Simulation summary

## GaInCu₂Te₄ in I4̄2m
r2SCAN+rVV10 results
largest phonon frequency in the Brillouin zone: 227 cm^-1
highest long-wavelength LO phonon frequency ωLO: 226 cm^-1
mean vibrational frequency: 125 cm^-1
θD (from mean phonon frequency): 241 K
width of the largest phonon bandgap: 9 cm^-1
zero-point energy: 23.3 meV/atom

## Ni₃O₄ in Cmmm
r2SCAN+U results
largest phonon frequency in the Brillouin zone: 663 cm^-1
highest long-wavelength LO phonon frequency ωLO: 661 cm^-1
mean vibrational frequency: 397 cm^-1
θD (from mean phonon frequency): 762 K
width of the largest phonon bandgap: 0 cm^-1
zero-point energy: 73.9 meV/atom